compound & symmetry & case & method & remark & result \\
\hline
MgBe2P2(11-20) surface & P-3m1 & 7.3 Å thick layer & HSE06 hybrid DFT & - & electron affinity χ 3.4 eV \\
CoPtSe4 & - & substitutional Al on the Co site (Al_Co) in a sheet, on 1 of 6 sublattice sites & r2SCAN meta-GGA & - & E_vac − EF 5.9 eV \\
Ca2Pt4Al3Si & P-4m2 & substitutional Ga on the Al site (Ga_Al) (5-fold site), on 1 of 12 sublattice sites & r2SCAN+D3(BJ)-ATM & - & substitution energy 0.3 eV \\
TiAgCuAl & P4mm & - & r2SCAN meta-GGA & - & average DOS within approximately ±0.2 eV of the Fermi level 0.617 states/eV per atom; average vF 3.970 10⁵ m/s \\
SmCoIn5 & P4/mmm & - & DFT (PBEsol) & not the ground state & unit cell dimension a 4.544 Å; lattice parameter c 7.454 Å \\
Pt4Au & I4/m & (100) surface, 9.4 Å film & DFT (PBEsol) & - & E_surf 2.1 J m-2 \\
SrInN & P4/nmm & - & DFT (PBEsol) & - & average volume per atom 20 Å³ per atom \\
Ti3MoC3(001) surface & Cmcm & 6.4 Å thick layer & DFT (PBEsol) & - & average DOS within approximately ±0.2 eV of the Fermi level 0.385 states/eV per atom \\
Ba2F2BrI & P4mm & substitutional S on the Br site (S_Br), on 1 of 4 sublattice sites & r2SCAN meta-GGA & - & substitution energy 2.8 eV \\
Pt4CoNiCu8 & P2/m & - & DFT (PBEsol) & - & formation enthalpy 0.0 eV atom⁻¹ \\
L12 CrPt3 & Pm-3m & Zr substituting for Cr, 1 in 8 & DFT (PBEsol) & - & average DOS within approximately ±0.4 eV of the Fermi level 1.037 states/eV per atom; spin polarisation near the Fermi level 59.33 %; M_tot per cell 18.74 Bohr magnetons; largest local spin magnetic moment μ_spin 2.811 Bohr magnetons \\
Hf4Te3SeH4I4 & R3m & - & SCAN+rVV10 & - & me* 0.54 m₀ \\
LaAg2Zn & R-3m & neutral Zn vacancy defect (Vac_Zn), supercell of 32 atoms & vdW-DF-cx & - & average DOS within approximately ±0.4 eV of the Fermi level 0.661 states/eV per atom \\
Co5NiSe8 & I-4m2 & neutral Co vacancy defect (Vac_Co) (6-fold site), 28-site supercell, all Δμ = 0 relative to the elemental phases & r2SCAN meta-GGA & - & defect formation energy 1.6 eV \\
IrPt3(100) surface & P4/nmm & 6.9 Å thick layer & HSE06 hybrid DFT & - & E_vac − EF 5.0 eV \\
Fe3PtN & R-3m & substitutional C on the N site (C_N), on 1 of 7 sublattice sites & r2SCAN meta-GGA & - & substitution energy 0.9 eV \\